First-principles data

Crystal, Space group, Case, Theory, Result
NbAg2, #71, using the NbPd2 cell parameters, MS-PBEl, mean density of states in a window of roughly ±0.2 eV centred on EF 0.548 states/eV per atom; average band velocity magnitude at EF 4.176 10⁵ m/s
In2GaAlN4, #44, "(001) plane strained biaxially by +2%, remaining dimensions unchanged", PBEsol+D3, conduction-band effective mass 0.11 mₑ
Mg8Al, #139, -, PBEsol, frequency of the lowest Γ-point optical mode (negative values denote imaginary frequencies) 134.2 cm⁻¹
NaAlSiSe4, #82, -, HSE06, calculated smallest direct gap 3.855 eV; mh* (harmonic average over directions) 1.229 mₑ
SnPt3S3Se5, #6, +2% equibiaxial strain in (001), r2SCAN+D3(BJ), volume per atom 21.7 Å³/atom
CoPtCu6, #187, -, HSE06, bulk modulus B 143 GPa
WNi3, #59, -, TM, mean density of states in a window of roughly ±0.4 eV centred on EF 0.686 states/eV per atom
Pb2Ti4O9F2, #12, -, PBE0, calculated smallest direct gap 4.777 eV
RuPdNi2B2, #42, "(010) plane strained biaxially by -2.4%, remaining dimensions unchanged", SevenNet-0 (machine-learned potential), strain energy Es 18.21 meV/atom; direction-averaged in-plane stress σip (positive for tension) -12.41 GPa
Zr5Ni2Pd, #115, -, GAM, E_form -0.09 eV/atom
ZrNb2CrC4, #160, -, r2SCAN, E_form -0.58 eV/atom
BaTiRuO6, #163, -, HSE06, largest local magnetic moment (spin contribution) 1.587 μ_B